DFT results

Q: What does DFT-PBEsol give for monoclinic MgSn₅Te₆ (space group C2/m)?
A: The atomic volume is 30 A^3/atom.

Task: estimate the DFT (r2SCAN) result for tetragonal CsRb₂KS₂ (space group P4̄m2).
Answer: atomic volume 39 A^3/atom

Q: What does hybrid DFT (HSE06) give for monoclinic indium sulfide (space group C2/m)?
A: The calculated lowest direct band-gap energy E_dir is 1.867 eV.
Measurements on In2S3 (β, I41/amd) find a smallest direct gap of 2.03 eV (300 K, optical).

Q: What does DFT-PBEsol give for orthorhombic Al₄NP₃ (space group Amm2) (+0.75% (001) biaxial strain)?
A: The atomic volume is 18 A^3/atom.

Q: What does SevenNet-l3i5 (machine-learned potential) give for tetragonal MgAu₂Sn (space group P4/mmm)?
A: The atomic volume is 20 A^3/atom.

Q: What does DFT-PBEsol give for tetragonal lead metatantalate (space group P4/mmm)?
A: The bulk elastic modulus is 216 GPa.

Task: estimate the DFT-PBEsol result for orthorhombic WZrSiGe (space group Pmm2).
Answer: atomic volume 17 A^3/atom

Task: estimate the PET-OMAD-S (machine-learned potential) result for rhombohedral BaPtZnIn (space group R3m) (under uniaxial strain of -0.75% in the [0001] direction).
Answer: atomic volume 26 A^3/atom

Q: What does DFT (r2SCAN) give for tetragonal TiSi₃C₄ (space group P4̄m2)?
A: The cell parameter a is 3.132 Å, the cell length c is 8.991 Å, the density is 3.393 g/cm³ and the average nearest-neighbor distance is 1.908 Å.

Task: estimate the PET-OMAD-S (machine-learned potential) result for cubic Ti₂MoRu (space group Fm3̄m) (remark: without LO-TO splitting).
Answer: highest phonon wavenumber at q = 0 (without LO–TO splitting) 256 1/cm

Task: estimate the PET-MAD-S 1.6+D3(BJ) (machine-learned potential) result for cubic ordered SrS₀.₇₅Se₀.₂₅ (space group Pm3̄m).
Answer: atomic volume 28 A^3/atom

Q: What does DFT (r2SCAN) give for hexagonal RbKNaSb (space group P6₃mc)?
A: The formation energy is -0.6 eV atom⁻¹.